Calculated properties

Calculations on a pair made of Al replacing Ga and Mn replacing Ga (Al_Ga–Mn_Ga) in α-GaN (charge -1, spin 5/2, about C1 symmetry, nucleus: Ga with 4 N at 1.90 to 1.96 Å, 3.18 Å from the atom with the most spin) with DD-PBE0 on HSE06 geometries (remark: the isotropic part lacks core polarization) yield a Fermi contact term for ⁶⁹Ga of 9.33 MHz and a Ga-69 dipolar hyperfine constant A_dip (A∥ = A_iso + 2A_dip) of 0.55 MHz.